Crystal	Symmetry	Theory	Electrons per atom (filled shells, Au 5d)	Band centre from the Fermi level (filled shells, Au 5d) [eV]	Electrons per atom (filled shells, Zn 3d)	Band centre from the Fermi level (filled shells, Zn 3d) [eV]
SrAuZn	Pnma	r2SCAN	9.8	-4.77	10	-7.51